We ran r²SCAN+U on MnAlF$_{5}$ (Immm) and found that its electron density of states mass is 0.65 m_e, its effective density of conduction states at 300 K is 1.3e+19 per cm³, its distance to the next conduction band of its spin is 0.84 eV, its hole mass is 21 m_e, its hole density of states mass is 21 m_e and its effective density of valence states at 300 K is 2.5e+21 per cm³.
When Cs$_{2}$NaAu$_{3}$F$_{12}$ (R-3) is calculated with DFT (r2SCAN), the electron density of states mass is 26 m_e, the effective density of conduction states at 300 K is 3.3e+21 per cm³, the distance to the next conduction band is 0.00 eV, the hole mass is 6.5 m_e, the hole density of states mass is 15 m_e and the effective density of valence states at 300 K is 1.5e+21 per cm³.